hexagonal YMg₃Ga₂ [P6̄2m, No. 189] by r²SCAN -> density 3.98 g/cm³, energy above competing phases 15 meV/atom, cohesive energy 2.86 eV/atom, states at Fermi level 0.31 per eV per atom
orthorhombic Na₃Ca₂BiO₆ [Fddd, No. 70] by r²SCAN -> density 4.71 g/cm³, energy above competing phases -31 meV/atom, cohesive energy 4.35 eV/atom
orthorhombic Cu₂HgSiTe₂Se₂ [Fmm2, No. 42] by r²SCAN+rVV10 -> density 6.41 g/cm³, energy above competing phases 37 meV/atom, cohesive energy 3.23 eV/atom
cubic Tb₃₂ZnPo₃₁ [Pm3̄m, No. 221] by r²SCAN+rVV10 -> density 9.65 g/cm³, energy above competing phases 54 meV/atom, states at Fermi level 0.57 per eV per atom
cubic La₃NI₃ [I4₁32, No. 214] by r²SCAN+rVV10 -> density 6.38 g/cm³, energy above competing phases 104 meV/atom, cohesive energy 4.65 eV/atom, states at Fermi level 0.44 per eV per atom
orthorhombic Cu₂SnSeS₂ [Cmc2₁, No. 36] by r²SCAN+rVV10 -> density 5.19 g/cm³, energy above competing phases 34 meV/atom, cohesive energy 3.80 eV/atom
hexagonal Au₂Ga₂Sb [P6₃/mmc, No. 194] by r²SCAN -> density 10.38 g/cm³, energy above competing phases 56 meV/atom, cohesive energy 3.15 eV/atom, states at Fermi level 0.34 per eV per atom
monoclinic CoNbTe₂ [P2₁/c, No. 14] by r²SCAN+rVV10 -> density 7.42 g/cm³, energy above competing phases 76 meV/atom, cohesive energy 4.57 eV/atom, states at Fermi level 0.47 per eV per atom
tetragonal BaZnBi₂ [I4/mmm, No. 139] by r²SCAN+rVV10 -> density 8.13 g/cm³, energy above competing phases 5 meV/atom, cohesive energy 2.85 eV/atom, states at Fermi level 0.12 per eV per atom; vs experimental value: density = 7.98 g/cm³ (SrZnBi2 type, single crystal, X-ray density, X-ray diffraction)
corundum-type Ti2O3 [R-3c] by r²SCAN -> density 4.63 g/cm³, energy above competing phases -21 meV/atom, cohesive energy 6.73 eV/atom, states at Fermi level 0.21 per eV per atom; vs experimental value: density = 4.49 g/cm³ (corundum), cohesive energy = 6.7 eV per atom (heat of atomization of crystalline solid)
trigonal TlGa₃₂Al₁₅O₇₂ [P3, No. 143] by r²SCAN -> density 5.90 g/cm³, energy above competing phases 32 meV/atom, cohesive energy 5.34 eV/atom
monoclinic YZr₅N₆ [C2/m, No. 12] by r²SCAN -> density 7.02 g/cm³, energy above competing phases 22 meV/atom, cohesive energy 7.05 eV/atom, states at Fermi level 0.31 per eV per atom
monoclinic HfZr₅C₅ [Cm, No. 8] by r²SCAN -> density 7.37 g/cm³, energy above competing phases 1 meV/atom, cohesive energy 7.61 eV/atom, states at Fermi level 0.23 per eV per atom
HfPd6Ge [P4/mmm] by r²SCAN -> density 12.06 g/cm³, energy above competing phases 46 meV/atom, cohesive energy 4.97 eV/atom, states at Fermi level 0.19 per eV per atom
tetragonal ScTiSn [P4/nmm, No. 129] by r²SCAN -> density 5.41 g/cm³, energy above competing phases -11 meV/atom, cohesive energy 4.56 eV/atom, states at Fermi level 0.63 per eV per atom
monoclinic BaRh₃Sb₂ [C2/m, No. 12] by r²SCAN -> density 8.99 g/cm³, energy above competing phases 70 meV/atom, cohesive energy 4.52 eV/atom, states at Fermi level 0.54 per eV per atom
Hf5ZrN6 [C2/m] by r²SCAN -> density 12.68 g/cm³, energy above competing phases 40 meV/atom, cohesive energy 7.46 eV/atom, states at Fermi level 0.29 per eV per atom
orthorhombic SrNiAl₄ [Cmcm, No. 63] by r²SCAN -> density 3.79 g/cm³, energy above competing phases 76 meV/atom, cohesive energy 3.83 eV/atom, states at Fermi level 0.32 per eV per atom
orthorhombic ScMgCo₄B₄ [Cmmm, No. 65] by r²SCAN -> density 5.87 g/cm³, energy above competing phases 19 meV/atom, cohesive energy 5.30 eV/atom, states at Fermi level 0.45 per eV per atom
tetragonal KMnAs [P4/nmm, No. 129] by r²SCAN -> density 3.78 g/cm³, energy above competing phases -155 meV/atom, cohesive energy 3.01 eV/atom
trigonal Sc₁₆IrC₈ [P3̄m1, No. 164] by r²SCAN -> density 3.72 g/cm³, cohesive energy 5.87 eV/atom, states at Fermi level 0.327 per eV per atom
tetragonal Pt₅HgP [P4/mmm, No. 123] by r²SCAN -> density 18.00 g/cm³, energy above competing phases -5 meV/atom, cohesive energy 4.86 eV/atom, states at Fermi level 0.39 per eV per atom
Zr2Co12Si7 [P-6] by r²SCAN -> density 7.21 g/cm³, energy above competing phases 8 meV/atom, cohesive energy 5.27 eV/atom, states at Fermi level 0.57 per eV per atom
hexagonal Ca₂Mg₁₂Pt₇ [P6̄, No. 174] by r²SCAN -> density 7.07 g/cm³, energy above competing phases 16 meV/atom, cohesive energy 3.83 eV/atom, states at Fermi level 0.33 per eV per atom